Within r2SCAN meta-GGA, tetragonal Zn5SeS4 (space group #82) is found to have a compression modulus of 76 GPa. Within r2SCAN meta-GGA, orthorhombic Mg2ZnSeS2 (space group #36) is found to have a crystal density of 3.13 g/cm³, an energy above the convex hull of competing phases of 36 meV per atom and a cohesive energy (E_coh) of 3.59 eV atom⁻¹. Within PBEsol, harmonic, tetragonal Hg4TeSe2S (space group #121) is found to have a PBEsol frequency of the lowest zone-center optical mode (imaginary given as negative) of 20 cm^-1, an ω_max(Γ) (PBEsol, no NAC) of 241 cm^-1, a min ω_ph(q) over cell-doubling q (PBEsol, < 0 if imaginary) of 16 cm^-1, a most negative phonon frequency (PBEsol, 0 if no imaginary modes) of 0 cm^-1, a PBEsol highest phonon frequency ω_max of 248 cm^-1 and a PBEsol mean phonon frequency ⟨ω⟩ of 108 cm^-1. Within r2SCAN meta-GGA, cubic Pd3SnH (space group #221) is found to have a theoretical band gap of 0.00 eV. Within r2SCAN's bands fitted to HSE06's (with spin-orbit coupling), Mg2GeSiP4 (space group I-4) is found to have an energy gap E_g of the band structure used, at the HSE06+SOC level of 2.09 eV. Within HSE06 hybrid DFT, orthorhombic CuGaSeS (space group #25) is found to have a theoretical band gap of 1.26 eV. Measurements on CuGaSeS (I-42d) find an optical gap of 1.92 eV (absorption). Within an optimally tuned hybrid (PBE-based), K2CuNbS4 (space group Fddd) is found to have an optimally tuned short-range exact-exchange fraction of 27.0 % and a spatial spread of the Wannier orbital on which the hybrid functional is tuned of 2.21 Å². Within r2SCAN+U, monoclinic GaV2O6 (space group #8) is found to have a crystal density of 3.97 g/cm³ and an energy above the convex hull of competing phases of 79 meV per atom. The (100) surface of MgCo2O4 (space group Fd-3m) (no spin) was studied in r2SCAN+U, where its E_vac − E_VBM equals 5.62 eV. Within r2SCAN meta-GGA, monoclinic Ni3Pt2B2 (space group #15) is found to have a heat of formation of -0.22 eV atom⁻¹. Within r2SCAN, with independent particles, hexagonal Sc3FeAl3Ge2 (space group #189) is found to have a 248 nm k value of the film of 2.47 and a film n at 248 nm of 2.09. Within r2SCANh, of the electrons alone, at long wavelengths, Li4Ta3NbO12 (space group R3) is found to have a Δn of 0.015 and an optical refractive index of 2.113. Within r2SCAN, harmonic, rhombohedral Mn3Co4Ge (space group #166) is found to have a minimum optical phonon frequency at q = 0 (r2SCAN, imaginary given as negative) of 160 cm^-1, a highest zone-centre mode frequency from r²SCAN, neglecting LO–TO splitting of 287 cm^-1, a r2SCAN frequency of the softest cell-doubling mode (imaginary shown as negative) of 83 cm^-1, a softest unstable phonon frequency calculated with the r2SCAN functional (negative, or 0 if there is none) of 0 cm^-1, a max. phonon freq. (r2SCAN) of 317 cm^-1 and a first moment of the normalized r2SCAN phonon density of states of 227 cm^-1. Within r2SCANh, chalcopyrite AgInS2 (space group I-42d) is found to have a net magnetic moment μ of 0.00 Bohr magnetons per atom. SrCa2Zn2 (space group Cmmm) was studied in r2SCAN meta-GGA, where its spin polarization of the current (negative for minority spin) equals 0.00 %, its lowest plasma frequency ω_p along any direction equals 2.88 eV, its largest plasma energy ħω_p along any direction equals 5.23 eV, its resistivity scaling figure of merit ρ_0 × λ equals 15.5 10⁻¹⁶ Ω m², its resistivity–mean free path product along the most favorable axis equals 10.7 10⁻¹⁶ Ω m² and its ρ × λ (worst-case axis) equals 29.9 10⁻¹⁶ Ω m². Within r2SCAN meta-GGA, rhombohedral SrTi(BO3)2 (space group #148) is found to have a theoretical band gap of 3.48 eV. orthorhombic CuHgTeI (space group #51) was studied in an optimally tuned hybrid (PBE-based, with a spin-orbit correction), where its theoretical smallest vertical gap minus fundamental gap at the optimally tuned hybrid level equals 0.00 eV. Within r2SCAN meta-GGA, monoclinic Ba8In2Ga (space group #12) is found to have a heat of formation of -0.34 eV atom⁻¹. SrZnO2 (space group Pnma) was studied in PBEsol, with HSE06's band energies, where its ambipolar mobility equals 7.9 cm2/V·s. Within r2SCAN meta-GGA, rhombohedral Hf2ZrC2 (space group #166) is found to have a highest Γ-point phonon frequency without LO–TO splitting of 576 cm^-1, a minimum optical vibrational frequency of 85 cm^-1 and an RMS phonon frequency of 358 cm^-1. Within r2SCAN meta-GGA, orthorhombic MgBe2Se3(100) (space group #36) is found to have an E_vac − E_VBM of 6.67 eV. Within r2SCAN meta-GGA, Y2O2Te (space group C2/c) (temperature: 300) is found to have a max. principal κ_L (300 K, BTE, r2SCAN) of 6.78 W m⁻¹ K⁻¹, a lattice contribution to the thermal conductivity at 300 K (directional average, single isotope per element, r2SCAN + BTE) of 5.17 W m⁻¹ K⁻¹, a 4ph share of heat-carrying phonon scattering at T = 300 K in r2SCAN of 7.78 %, a κ-weighted median phonon MFP (r2SCAN, BTE, 300 K) of 8.5 nm, a lattice thermal conductivity along the a axis at 300 K from the Boltzmann transport equation with r2SCAN of 2.77 W m⁻¹ K⁻¹ and a b-axis lattice thermal conductivity at 300 K from the Boltzmann transport equation with r2SCAN of 6.78 W m⁻¹ K⁻¹. monoclinic V6SiC3 (space group #11) was studied in r2SCAN meta-GGA, where its heat of formation equals -0.55 eV atom⁻¹. monoclinic In2Sn5Bi2 (space group #12) was studied in r2SCAN+rVV10, from the optical spectrum, where its ω_p,intra equals 6.63 eV.